Computed values

| Compound | Space group | Case | Functional | Remark | Result |
|---|---|---|---|---|---|
| Fe2CoGe | P4/mmm, No. 123 | - | vdW-DF2 | - | density of states within about 0.4 eV of the Fermi level 1.049 states/eV per atom; spin polarisation near the Fermi level -43.53 %; largest spin moment on one atom 2.127 μB |
| Zr5C4O | C2/m, No. 12 | - | GGA-PBEsol | - | density of states within about 0.4 eV of the Fermi level 0.294 states/eV per atom |
| Ca3MgIn12 | P4/mmm, No. 123 | neutral missing Ca atom (V_Ca) (site 1 of 2), 32-atom cell | DFT-LDA | - | density of states within about 0.4 eV of the Fermi level 0.513 states/eV per atom |
| V2PdAuS4 | P-3m1, No. 164 | - | GGA-PBEsol | - | density of states within about 0.4 eV of the Fermi level 0.389 states/eV per atom |
| NpOS | P4/nmm | P substituting for S, 1 in 8 | PBEsol+U | doubtful | density of states within about 0.4 eV of the Fermi level 0.444 states/eV per atom; spin polarisation near the Fermi level 45.14 % |
| MgCu5 | P6/mmm, No. 191 | - | TM | - | density of states within about 0.4 eV of the Fermi level 0.340 states/eV per atom |
| HfPt9Sn2 | P4/mmm | neutral Pt vacancy (site 3 of 4), 24-atom cell | GGA-PBEsol | doubtful: the average over energy may be far from the value at the Fermi level itself, and can even change the other way | density of states within about 0.4 eV of the Fermi level 0.350 states/eV per atom |
| Ba2CuZn7 | P-4m2 | - | r2SCAN+SOC | - | density of states within about 0.4 eV of the Fermi level 0.550 states/eV per atom |
| Zr3Ni4Si4 | Immm | - | r²SCAN | - | density of states within about 0.4 eV of the Fermi level 0.381 states/eV per atom |
| TaFe4Zn | F-43m, No. 216 | substitutional Sc impurity at the Ta site (Sc_Ta), 1 in 4 | DFT-LDA | - | density of states within about 0.4 eV of the Fermi level 0.883 states/eV per atom; spin polarisation near the Fermi level -8.00 %; net spin moment of the cell 20.42 μB; largest spin moment on one atom 1.410 μB |
| Nb2CP | P63/mmc, No. 194 | - | GGA-PBEsol | - | density of states within about 0.4 eV of the Fermi level 0.330 states/eV per atom |
| MoAl5 | P6322 | W substituting for Al (site 3 of 3), 1 in 30 | GAM | - | density of states within about 0.4 eV of the Fermi level 0.304 states/eV per atom |
| MgNi4Zn | F-43m, No. 216 | substitutional Ag impurity at the Zn site (Ag_Zn), 1 in 4 | r²SCAN | - | density of states within about 0.4 eV of the Fermi level 0.894 states/eV per atom |
| TiNbWAl9 | Cm, No. 8 | substitutional Mo impurity at the Nb site (Mo_Nb), 1 in 5 | r²SCAN | - | density of states within about 0.4 eV of the Fermi level 0.235 states/eV per atom |
| TaWS3Se | P1, No. 1 | - | SOGGA | - | density of states within about 0.4 eV of the Fermi level 0.457 states/eV per atom |
| TaWMo14 | P4/mmm | neutral Ta-on-Mo antisite (site 2 of 5), 32-atom cell | HSE | - | density of states within about 0.4 eV of the Fermi level 0.403 states/eV per atom |